Within r2SCAN, NiWTa [Ima2] is found to have an average distance from Ta to its 15 nearest neighbors of 2.933 Å.